Calculated properties

* baddeleyite-type hafnium(IV) oxide, Lu_Hf–Sn_Hf, charge 0, spin 1/2, about C1 symmetry, nucleus: O with 3 Hf at 2.05 to 2.13 Å, 2.76 Å from the atom with the most spin: r²SCAN on HSE06 geometries (remark: the sign means little, as η is near 1) quadrupole coupling eQVzz/h of ¹⁷O -0.46 MHz